Calculated properties

Formula; Space group; Method; Energy of mixing from Ba2ZrPbO6 and Ba2ZrSnO6 in the P4/mmm structure [meV/atom]; Shear modulus (Hill average) [GPa]; Young's modulus (Hill average) [GPa]; Highest zone-centre vibration of the computed cell [cm⁻¹]
Ba4Zr2SnPbO12; I4/mmm; PBE; -1.255; 82.19; 204.8; 741.6